Calculated properties

When MgPdF6 [R-3] is calculated with G0W0 with the Bethe-Salpeter equation (from r²SCAN), the calculated optical gap by G0W0 and the Bethe-Salpeter equation is 2.19 eV, the energy of the lowest direct exciton by G0W0 and the Bethe-Salpeter equation is 2.19 eV and the calculated binding energy of the exciton that the optical gap counts is 3.50 eV.

When CaMg2P2 [P-3m1] is calculated with G0W0 with the Bethe-Salpeter equation (from r²SCAN) (remark: estimated for the indirect exciton, with the direct one at 3.39 eV), the calculated optical gap by G0W0 and the Bethe-Salpeter equation is 2.41 eV.